Computed values

compound  system  method  remark  result
slab model of the orthorhombic Pca21 HfO2 (110) surface (free-standing, 8 cation layers)  polar axis: c, adsorbed H2O: 4 per face, cell area: 36 Å²  r2SCAN+rVV10  not checked against measurements  interlayer spacing between cation layers 1 and 2 (numbered from the surface, averaged over both faces) 1.592 angstrom; interlayer spacing between cation layers 2 and 3 (numbered from the surface, averaged over both faces) 2.025 angstrom; interlayer spacing between cation layers 3 and 4 (numbered from the surface, averaged over both faces) 1.592 angstrom; interlayer spacing between cation layers 4 and 5 (numbered from the surface, averaged over both faces) 2.033 angstrom
free-standing (101) slab of tetragonal (P42/nmc) Hf0.5Zr0.5O2 with 6 cation layers  indexed with a = 3.6 Å, b = 3.6 Å, c = 5.2 Å, alternating Hf/Zr layers, coverage of 2 H2O per 45 Å² surface cell on each side  r2SCAN+rVV10  not checked against measurements; sensitive to the arrangement of H  interlayer spacing between cation layers 1 and 2 (numbered from the surface with the higher vacuum level) 3.026 angstrom; interlayer spacing between cation layers 2 and 3 (numbered from the surface with the higher vacuum level) 2.969 angstrom; interlayer spacing between cation layers 3 and 4 (numbered from the surface with the higher vacuum level) 2.960 angstrom; interlayer spacing between cation layers 4 and 5 (numbered from the surface with the higher vacuum level) 2.967 angstrom; interlayer spacing between cation layers 5 and 6 (numbered from the surface with the higher vacuum level) 3.030 angstrom
free-standing (110) slab of tetragonal (P42/nmc) ZrO2 with 6 cation layers  indices for (a, b, c) = (3.6, 3.6, 5.2) Å, 3 H2O(ads) per 26 Å² on each side  r2SCAN+rVV10  not checked against measurements  interlayer spacing between cation layers 1 and 2 (numbered from the surface, averaged over both faces) 2.542 angstrom; interlayer spacing between cation layers 2 and 3 (numbered from the surface, averaged over both faces) 2.538 angstrom; interlayer spacing between cation layers 3 and 4 (numbered from the surface, averaged over both faces) 2.546 angstrom
free-standing (110)-cut membrane of rutile-structured SnO2 (P42/mnm) comprising 8 cationic layers  nothing adsorbed on either face  r2SCAN+rVV10  not checked against measurements  interlayer spacing between cation layers 1 and 2 (numbered from the surface, averaged over both faces) 3.401 angstrom; interlayer spacing between cation layers 2 and 3 (numbered from the surface, averaged over both faces) 3.356 angstrom; interlayer spacing between cation layers 3 and 4 (numbered from the surface, averaged over both faces) 3.357 angstrom; interlayer spacing between cation layers 4 and 5 (numbered from the surface, averaged over both faces) 3.357 angstrom
free-standing rock-salt (Fm-3m) GaN(110) slab with 16 cation layers  nothing adsorbed on either face  r2SCAN+rVV10  not checked against measurements  interlayer spacing between cation layers 1 and 2 (numbered from the surface, averaged over both faces) 1.490 angstrom; interlayer spacing between cation layers 2 and 3 (numbered from the surface, averaged over both faces) 1.696 angstrom; interlayer spacing between cation layers 3 and 4 (numbered from the surface, averaged over both faces) 1.772 angstrom; interlayer spacing between cation layers 4 and 5 (numbered from the surface, averaged over both faces) 1.375 angstrom; interlayer spacing between cation layers 5 and 6 (numbered from the surface, averaged over both faces) 1.550 angstrom; interlayer spacing between cation layers 6 and 7 (numbered from the surface, averaged over both faces) 1.457 angstrom
theta-Al2O3 (100) slab model (space group C2/m, 6 cation layers, no substrate)  indexed on a 11.8 × 2.9 × 5.6 Å cell, 2×1 cell, with 2 × (O replaced by 2 F) on each face per 33 Å² cell  r2SCAN+rVV10  not checked against measurements  interlayer spacing between cation layers 1 and 2 (numbered from the surface, averaged over both faces) 2.868 angstrom; interlayer spacing between cation layers 2 and 3 (numbered from the surface, averaged over both faces) 2.863 angstrom; interlayer spacing between cation layers 3 and 4 (numbered from the surface, averaged over both faces) 2.842 angstrom
anatase TiO2 (101) (bulk I41/amd, free-standing slab, 4 cation layers)  2×1 cell of area 39 Å², 2 O added to each side in a peroxo configuration  r2SCAN+rVV10  not checked against measurements  interlayer spacing between cation layers 1 and 2 (numbered from the surface, averaged over both faces) 3.501 angstrom; interlayer spacing between cation layers 2 and 3 (numbered from the surface, averaged over both faces) 3.495 angstrom
free-standing (101)-cut membrane of rutile-structured GeO2 (P42/mnm) comprising 6 cationic layers  2 by 1 cell, each surface having taken up 2 H2O for every 46 Å²  r2SCAN+rVV10  not checked against measurements  interlayer spacing between cation layers 1 and 2 (numbered from the surface, averaged over both faces) 2.392 angstrom; interlayer spacing between cation layers 2 and 3 (numbered from the surface, averaged over both faces) 2.415 angstrom; interlayer spacing between cation layers 3 and 4 (numbered from the surface, averaged over both faces) 2.404 angstrom